Calculated properties

According to SCAN, the (110) surface plane of ZnTe (zinc telluride) [F-43m] (10.7 Å thick film) has a conduction band minimum below the vacuum level of 3.29 eV. When ZnTe (F-43m) is measured, the electron affinity is 3.5 eV (approximate value).
According to PBEsol, the (110) PdTiSi surface [F-43m] (10.3 Å thick film) has a conduction band minimum below the vacuum level of 4.06 eV.
At the HSEsol level, the (11-20) AlInCu2O4 surface [P-3m1] (7.8 Å thick film) shows a conduction band minimum below the vacuum level of 4.02 eV.
According to PBEsol, the (100) InScYN3 surface [C2/m] (14.7 Å thick film) has a conduction band minimum below the vacuum level of 2.70 eV.
At the optB86b-vdW level, the (100) surface of InAlP2 [P-4m2] (10.0 Å film) shows a conduction band minimum below the vacuum level of 4.46 eV.
At the HSE06 level, the (11-20) AlGaNP surface [P3m1] (10.6 Å thick film) shows a conduction band minimum below the vacuum level of 4.29 eV.
According to LDA, a 2D form of WSSe [R3m] (2L) (remark: doubtful) has a conduction band minimum below the vacuum level of 4.82 eV.
At the LDA level, the (001) surface of InI [Cmcm] (7.0 Å film) shows a conduction band minimum below the vacuum level of 3.67 eV.
At the LDA level, a sheet of Sn2S3Se [P21/m] (1 layer) shows a conduction band minimum below the vacuum level of 5.33 eV.
At the r2SCAN level, a sheet of H2CdO2 [P-3m1] (1 layer) shows a conduction band minimum below the vacuum level of 1.77 eV.
At the RPBE level, the (11-20) ZnMgO2 surface [R3m] (9.7 Å thick film) shows a conduction band minimum below the vacuum level of 3.31 eV.
According to HSE06@PBE, the (001) rutile stannic oxide surface [P4_2/mnm] (9.6 Å thick film) has a conduction band minimum below the vacuum level of 5.73 eV. Experiment gives SnO2 (P42/mnm) an electron affinity of 4.8 eV.
At the PBE+D3(BJ) level, a sheet of InGaSe2 [R3m] (4 layers) (remark: doubtful) shows a conduction band minimum below the vacuum level of 4.99 eV.
According to PBE+D3, a 2D form of AsSbSe2Te [R3m] (1 ML) (remark: doubtful) has a conduction band minimum below the vacuum level of 4.62 eV.
At the HSEsol level, a 2D form of WTe2 (tungsten telluride) shows a conduction band minimum below the vacuum level of 3.56 eV.
At the PBEsol+D3(BJ) level, the (010) GaIn2As2Sb surface [Imm2] (6.5 Å thick film) shows a conduction band minimum below the vacuum level of 4.17 eV.